HSE06-D3(BJ)//r²SCAN+rVV10 gives the reaction O-H* + O-Sn(NMe2)3* → (O)2Sn(NMe2)2* + HNMe2 (later ligand exchange; following O-H* + Sn(NMe2)4 → O-Sn(NMe2)3* + HNMe2; the grafted Sn is bonded to one O of the surface) on Si(100)-(2×1), with one OH and one H on each dimer, and every OH on the same side of the row (1.18 nm² cell) (remark: its k-points omit Γ, so the gap may be too wide; may be largely strain) a theoretical gap of the thin slab with its surface states (after the step, with any gaseous product gone) of 1.94 eV, a highest occupied level of the slab (after the step, with any gaseous product gone, relative to vacuum) of -4.64 eV and a lowest unoccupied level of the slab (after the step, with any gaseous product gone, relative to vacuum) of -2.70 eV.